We ran ωB97X-D3(BJ) on the product complex of the gas-phase reaction Hf(CH3O)(MeCp)2(CH3) + Si(NH2)4 → Hf(CH3O)(MeCp)(CH3)(NH2) + Si(NH2)3(cyclo[C(CH3)CHCHCHCH]) (singlet; second reactant: a molecular model of an amino group; surface modeled: silicon nitride) and found that its entropy relative to the separated reactants at 298 K and 1 bar is -208.5 J/(mol K), its Hf···N separation in the shorter of the additional bonds joining the reactants is 2.40 Å, its Hf-N Mayer bond index for the shorter of the additional bonds between the reactant fragments is 0.48, its Hf···N separation in the longer of the additional bonds joining the reactants is 2.41 Å, its MBO(Hf–N) for the longer additional inter-reactant bond is 0.40 and its Hirshfeld partial charge summed over the first reactant's atoms is -0.18 e.
When an ordered monolayer of the phosphonic acid C6H7O3P (R-PO(OH)2 → RPO3H* + H*, R = phenyl, H* on a surface anion) on bare tetragonal SrTiO3(001), TiO2-ended is calculated with optB88-vdW on rev-vdW-DF2 geometries (remark: not checked against measurements; a small difference, which magnifies errors), the reaction energy per additional molecule as coverage goes from 2.20 to 3.30 nm⁻² (negative if favourable) is -3.8 eV.
When Hf(OEt)4 adsorbed on hydroxylated anatase TiO2(001), with 4.7 terminal OH per nm² (coverage 0.39 × 10¹⁴ cm⁻², molecular state) is calculated with r2SCAN+rVV10 (remark: the real surface's reconstruction is left out), the q<sub>ads</sub> (Bader, net) is 0.26 e and the change in vacuum level on adsorption is -0.71 eV.
We ran DFT (r2SCAN) on Al at the coincidence interface of Ir(111) with N-terminated WC-type TaN(0001) (substituting on the most open Ir site, one solute atom per 1.02 nm², matched at 16:13 surface cells, rotated by 13.9°, TaN strained by 2.7% and 2.7%) (remark: not checked against measurements; an idealized interface, with no sites tried inside the TaN) and found that its solute segregation energy, referenced to a substitutional site in bulk Ir (negative values favour segregation) is -0.60 eV.
We ran DFT (r2SCAN) on an O atom (bonded to 2 Ga; 1.42 Å from the defect) at interstitial H (charge +1; as a hydroxyl; nearest metals Ga at 2.3 Å, Ga at 2.5 Å, In at 2.5 Å, Ga at 2.6 Å and Ga at 3.0 Å) in a-In-Ga-O (cation ratio In:Ga = 1:5) (remark: such values missed their lab check; a learned potential made the glass) and found that its ¹⁷O quadrupolar coupling constant C_Q is -4.93 MHz and its electric field gradient asymmetry parameter is 0.51.
When an In–O defect pair (In<sub>Ga</sub>–O<sub>i</sub>) in monoclinic gallium oxide (lowest-energy structure taken separately for each charge) is calculated with hybrid DFT (HSE06) (remark: the pair may not be bound; the supercell may bias an open shell's anisotropy; not checked against measurements), the shift of the defect formation energy on -1.5% hydrostatic volume change, q = +1, Fermi level pinned at the valence band maximum is 285 meV, the shift of the defect formation energy on +1.5% hydrostatic volume change, q = +1, Fermi level pinned at the valence band maximum is -278 meV, the E<sub>form</sub>(ε<sub>biax</sub> = -2%) − E<sub>form</sub>(ε<sub>biax</sub> = 0), (001) plane, q = +1, E<sub>F</sub> = E<sub>V</sub> is 512 meV, the E<sub>form</sub>(ε<sub>biax</sub> = +2%) − E<sub>form</sub>(ε<sub>biax</sub> = 0), (001) plane, q = +1, E<sub>F</sub> = E<sub>V</sub> is -391 meV, the formation energy change ΔE<sub>form</sub> at the VBM for defect charge +1 (uniaxial stress ∥ [100], -1% strain) is 38 meV and the formation energy change ΔE<sub>form</sub> at the VBM for defect charge +1 (uniaxial stress ∥ [100], +1% strain) is -35 meV.
We ran rev-vdW-DF2 on the band of the Ge-H stretch of GeH bonded to three Si (one mode per cell) at the reacting site after the step SnH4(g) → SnH3* + H* (at neighbouring atoms of two dimers in one row (bare Ge and bare Ge)) on silicon (001) (clean, 2x1 reconstruction) (lateral cell size 2.4 nm²) (remark: the product may have lower forms) and found that its d<sub>avg</sub> of the bonds involved in the stretching mode is 1.559 Å.
We ran DFT (PBEsol) on Co substituting for Ti at the coincidence interface of C54 TiSi2(001) with Ti-terminated TiN(111) (a single solute atom per 1.38 nm², 7:19 in-plane cell ratio, misoriented by 4.2°, TiN strained -3.1%/-3.6%, shortest axis taken as a and longest as c) (remark: not checked against measurements; an idealized interface, with no sites tried inside the TiN; the host has moments that may be an artifact; the interface was relaxed in a higher electronic state) and found that its energy change on moving the solute from a substitutional site in bulk TiSi<sub>2</sub> to the most stable segregation site is -1.67 eV.
We ran hybrid DFT (HSE06) on Ta at an interstitial site (Ta<sub>i</sub>) in 4H-silicon carbide in P6<sub>3</sub>mc (4H polytype, charge +2, spin 1/2, about Cs symmetry, nucleus: C with 4 Si at 1.88 to 1.89 Å, 4.61 Å from the atom with the most spin, mean of 2 alike) and found that its smallest-magnitude principal component of the carbon-13 HFC tensor is 6.60 MHz, its A(¹³C) principal value (second largest in magnitude) is 6.76 MHz, its largest-magnitude principal value of the ¹³C hyperfine tensor is 8.79 MHz and its core-polarization contribution to the ¹³C isotropic hyperfine coupling constant is -0.48 MHz.
When the gas-phase protolysis Ta((CH3)3CN)(N(CH3)2)3 + CH3OH → Ta((CH3)3CN)(N(CH3)2)2(CH3O) + HN(CH3)2 is calculated with ωB97X-D3(BJ), the entropy change from separated reactants to the transition state on the singlet potential energy surface at 298 K and 1 bar is -179.3 J/(mol K) and the ZPE correction to the singlet barrier height measured from the isolated reactants is -0.1 kJ mol⁻¹.
We ran ωB97M-V without VV10//ωB97X-D3(BJ) on gaseous Sc(tBu)Cl2 (name: (tert-butyl)dichloroscandium) and found that its dipole moment μ is 3.34 D.
When H<sub>2</sub>(ads) on bare β-phase Si<sub>3</sub>N<sub>4</sub>(0001) (coverage 0.67 per nm², reacted: split into H (on N) and H (on Si), 1 H-H bond opened) is calculated with r2SCAN+rVV10 (remark: the surface is metastable, as it has a lower form), the shortest adsorbate–surface H–Si distance is 1.48 Å and the shortest adsorbate–surface H–N distance is 1.02 Å.
We ran DFT (r2SCAN) on a Zn atom (bonded to 4 O; 3.69 Å from the defect) at an O vacancy with one H 2.2 Å away (charge -1; as H on metal; the missing O was bonded to 2 In and 1 Zn; the metals nearest to the vacant site are In at 1.6 Å, In at 1.8 Å, Zn at 2.3 Å, In at 3.2 Å and In at 3.3 Å) in a-In-Zn-O (cation ratio In:Zn = 1:1) (remark: such values missed their lab check; a learned potential made the glass; the structure isn't a minimum in HSE06; it may ionize in a larger cell; metals trap two of the electrons, and in HSE06 such forms are almost never as stable as charge +1) and found that its C_Q(⁶⁷Zn) is -20.2 MHz and its electric field gradient asymmetry parameter is 0.66.
We ran hybrid DFT (HSE06) on C on O's site next to a vacancy of O in monoclinic HfO2 in P21/c (on the O site with 4 Hf neighbours at a mean 2.20 Å and the O site with 3 Hf neighbours at a mean 2.08 Å, net spin 1 μB at charge +1 and 0 μB at charge 0) (remark: one charge is never the lowest (negative U); the host also self-traps holes; such energies were too low in their lab check) and found that its vertical emission energy for radiative hole capture at charge state 0 is 1.30 eV and its vertical hole photoionization energy of the defect in charge state +1 is 3.37 eV.
When an In atom (bonded to 6 O; 3.78 Å from the defect) at an O vacancy holding one H (charge -1; as H on metal; the missing O was bonded to 1 In and 2 Ga; nearest metals Ga at 1.7 Å, Ga at 1.9 Å, In at 1.9 Å, In at 3.2 Å and In at 3.3 Å) in a-In-Ga-O (cation ratio In:Ga = 2:1) is calculated with DFT (r2SCAN) (remark: such values missed their lab check, which had only other elements; a learned potential made the glass; it may ionize in a larger cell; metals trap two of the electrons, and in HSE06 such forms are almost never as stable as charge +1), the ¹¹⁵In quadrupolar coupling constant C_Q is -221 MHz and the electric field gradient asymmetry parameter is 0.50.
When an O atom (bonded to 1 In and 3 Zn; 3.86 Å from the defect) at interstitial H (charge +1; as a hydroxyl; nearest metals Zn at 2.4 Å, Zn at 2.4 Å, Zn at 2.5 Å, Zn at 2.6 Å and In at 2.6 Å) in a-In-Zn-O (cation ratio In:Zn = 1:2) is calculated with LAK on r2SCAN geometries (remark: such values missed their lab check; a learned potential made the glass), the ¹⁷O quadrupolar coupling constant C_Q is -2.48 MHz.